First-principles data

Crystal & Symmetry & System & Functional & Calculated band gap [eV] \\
\hline
Al2NbW5 & Cmmm & - & r²SCAN & 0.00 \\
AgS$_{2}$TaO$_{7}$ & Cmcm, No. 63 & - & evGW@r2SCAN & 5.35 \\
Rh$_{8}$Ge & I4/mmm, No. 139 & -1.5% biaxial strain in the (110) plane & r2SCAN+rVV10 & 0.00 \\
Fe$_{4}$MnV$_{5}$ & P4/mmm, No. 123 & +1.5% biaxial strain in the (001) plane & PBEsol & 0.00 \\